## RbKMg₂Bi₂ in P4mm
r²SCAN+rVV10 results
closest Mg–Bi contact distance: 2.99 Å
closest K–Bi contact distance: 3.68 Å
closest Rb–Bi contact distance: 3.72 Å

## CrPt2Au in P4/mmm
r2SCAN meta-GGA results
closest Cr–Pt contact distance: 2.79 Å
closest Pt–Au contact distance: 2.79 Å

## orthorhombic C$_6$H$_{12}$CuN$_2$O$_8$ in Fdd2
r²SCAN+rVV10 results
closest N–H contact distance: 1.03 Å
closest H–C contact distance: 1.09 Å
closest C–O contact distance: 1.25 Å
closest Cu–O contact distance: 1.94 Å

## tetragonal tetraberyllium boride in P4/nmm
r2SCAN meta-GGA results
closest Be–B contact distance: 1.93 Å
first-neighbor distance r(Be–Be): 2.08 Å

## CrTi3Te6 in R-3
r2SCAN meta-GGA results
closest Ti–Te contact distance: 2.79 Å
closest Cr–Te contact distance: 2.80 Å

## monoclinic UTlF$_5$ in P2$_1$/c
r²SCAN+U results
closest U–F contact distance: 2.16 Å
closest Tl–F contact distance: 2.74 Å

## tetragonal Ba$_4$As$_2$P in I$\bar{4}$2d
r²SCAN+rVV10 results
closest Ba–P contact distance: 3.25 Å
closest Ba–As contact distance: 3.28 Å

## ThRuH3 in Cmcm
r2SCAN meta-GGA results
closest Ru–H contact distance: 1.71 Å
closest Th–H contact distance: 2.43 Å

## K3Fe2H9 in P63/mmc
r2SCAN meta-GGA results
closest Fe–H contact distance: 1.55 Å
closest K–H contact distance: 2.80 Å

## tetragonal IrRuCaP$_2$ in I$\bar{4}$m2
r2SCAN meta-GGA results
closest Ir–P contact distance: 2.35 Å
closest Ru–P contact distance: 2.35 Å
closest Ca–P contact distance: 3.10 Å

## AgBr₆PbTl₂ in P2₁/c
r²SCAN+rVV10 results
closest Ag–Br contact distance: 2.72 Å
closest Pb–Br contact distance: 2.89 Å
closest Tl–Br contact distance: 3.31 Å

## rhombohedral In$_2$BiCaO$_6$ in R3
r2SCAN meta-GGA results
closest In–O contact distance: 2.13 Å
closest Bi–O contact distance: 2.26 Å
closest Ca–O contact distance: 2.32 Å

## orthorhombic Sn$_8$PdCa$_4$ in Pmm2
r2SCAN meta-GGA results
closest Pd–Sn contact distance: 2.60 Å
first-neighbor distance r(Sn–Sn): 2.95 Å
closest Ca–Sn contact distance: 3.24 Å

## orthorhombic LaSiP in Cmcm
r2SCAN meta-GGA results
closest Si–P contact distance: 2.18 Å
closest La–P contact distance: 3.05 Å

## cubic AlIrRuHf in F$\bar{4}$3m
r2SCAN meta-GGA results
closest Hf–Ir contact distance: 2.71 Å
closest Hf–Ru contact distance: 2.71 Å
closest Ru–Al contact distance: 2.71 Å

## orthorhombic AlGaFe$_6$ in Cmmm
r2SCAN meta-GGA results
closest Fe–Al contact distance: 2.57 Å
first-neighbor distance r(Fe–Fe): 2.57 Å
closest Fe–Ga contact distance: 2.57 Å

## rhombohedral Pu$_3$K$_3$GeS$_8$ in R$\bar{3}$m
r²SCAN+rVV10 results
closest Ge–S contact distance: 2.65 Å
closest Pu–S contact distance: 2.73 Å
closest K–S contact distance: 3.14 Å

## tetragonal Rh$_2$ScSi in I4/mmm
r2SCAN meta-GGA results
closest Rh–Si contact distance: 2.66 Å
closest Sc–Rh contact distance: 2.66 Å

## kappa-FeW$_4$Hf$_9$
r2SCAN meta-GGA results
closest Hf–Fe contact distance: 2.56 Å
first-neighbor distance r(W–W): 2.69 Å
closest Hf–W contact distance: 2.90 Å

## Ca2YbReO6 in P21/c
r2SCAN meta-GGA results
closest Re–O contact distance: 1.94 Å
closest Yb–O contact distance: 2.21 Å
closest Ca–O contact distance: 2.34 Å

## monoclinic Th$_2$CeLi$_3$Se$_6$ in C2/m
r2SCAN meta-GGA results
closest Li–Se contact distance: 2.81 Å
closest Th–Se contact distance: 2.95 Å
closest Ce–Se contact distance: 3.00 Å

## triclinic C$_{11}$H$_{15}$N$_3$OS in P$\bar{1}$
r²SCAN+rVV10 results
closest H–N contact distance: 1.05 Å
closest C–H contact distance: 1.09 Å
closest C–N contact distance: 1.16 Å
closest C–O contact distance: 1.24 Å
first-neighbor distance r(C–C): 1.39 Å
closest C–S contact distance: 1.74 Å

## BaSrCa2Au in P4/mmm
r2SCAN meta-GGA results
closest Ca–Au contact distance: 2.98 Å
closest Ba–Au contact distance: 3.15 Å
closest Ba–Sr contact distance: 4.21 Å

## tetragonal Ga$_3$MoTi$_4$ in I4/mmm
r2SCAN meta-GGA results
closest Ti–Ga contact distance: 2.68 Å
closest Ti–Mo contact distance: 2.71 Å

## triclinic CuRe$_2$N$_4$H$_{12}$O$_8$ in P$\bar{1}$
r²SCAN+rVV10 results
closest N–H contact distance: 1.02 Å
closest Re–O contact distance: 1.72 Å
closest Cu–N contact distance: 2.02 Å

## Ta6Cr5Al in Immm
r2SCAN meta-GGA results
closest Ta–Cr contact distance: 2.64 Å
closest Ta–Al contact distance: 2.73 Å

## trigonal TaCr$_2$Ba$_4$S$_9$ in P321
r2SCAN meta-GGA results
closest Cr–S contact distance: 2.36 Å
closest Ta–S contact distance: 2.43 Å
closest Ba–S contact distance: 3.08 Å

## tetragonal UPoO in P4/nmm
r²SCAN+rVV10 results
closest U–O contact distance: 2.34 Å
closest U–Po contact distance: 3.31 Å

## monoclinic In$_3$Sc$_2$TmTe$_6$ in C2/m
r²SCAN+rVV10 results
closest Sc–Te contact distance: 2.95 Å
closest Tm–Te contact distance: 3.02 Å
closest In–Te contact distance: 3.30 Å

## monoclinic rhodium(III) fluoride in C2/c
r2SCAN meta-GGA results
closest Rh–F contact distance: 1.97 Å

## CsTlRhF6 in P312
r2SCAN meta-GGA results
closest Rh–F contact distance: 1.93 Å
closest Tl–F contact distance: 2.61 Å
closest Cs–F contact distance: 3.01 Å

## trigonal SnKIO$_6$ in P312
r2SCAN meta-GGA results
closest I–O contact distance: 1.89 Å
closest Sn–O contact distance: 2.07 Å
closest K–O contact distance: 2.76 Å